Simulation summary

* Al$_2$CS [P-4m2], point defect As$_{\mathrm{C}}$, 1 out of 8: PET-OMAD-S (machine-learned potential) substitution energy E$_{sub}$ -0.33 eV
* WTa$_3$Ca$_3$N$_8$ [R-3m], point defect C$_{\mathrm{N}}$ (6-fold site), 1 out of 16: DFT-PBEsol substitution energy E$_{sub}$ 2.32 eV
* Nb14VSn [P4/mmm], Ta substituting for Nb (site 3 of 5), 1 in 28: SCAN+rVV10 (remark: doubtful: it includes the strain energy of another functional's geometry) substitution energy E$_{sub}$ 0.05 eV
* Heusler SnCuRh$_2$, point defect Ru$_{\mathrm{Rh}}$, 1 out of 16: PET-OMat-S (machine-learned potential) substitution energy E$_{sub}$ 0.96 eV